{"formula": "methylated amorphous SiO2 as a model for SiOCH, with 2.8 Si–CH3 nm⁻² and 1.4 OH nm⁻²", "case": "reaction Si(nBu)(OH)3 → C4H11O3Si* + H* (by O-H scission, opening one of the surface's Si-O bonds; Si(nBu)(OH)3 = butyltrihydroxysilane), supercell area 1.45 nm², p_gas = 10 Pa", "xc": "transition-state theory on ωB97M-V//r2SCAN+rVV10", "remark": "r2SCAN+rVV10 missed its lab check on sticking probabilities; one patch of a glass that a learned potential made; the product can fall back, so it assumes a further step that takes 1 s; the slab may have a lower form", "log10 of the site-normalised net rate (s⁻¹) at 150 °C, parallel reactions not considered": -0.7, "log10 of the site-normalised net rate (s⁻¹) at 250 °C, parallel reactions not considered": -1.6, "log10 of the site-normalised net rate (s⁻¹) at 350 °C, parallel reactions not considered": -3.7, "log10 of the site-normalised net rate (s⁻¹) at 450 °C, parallel reactions not considered": -5.3}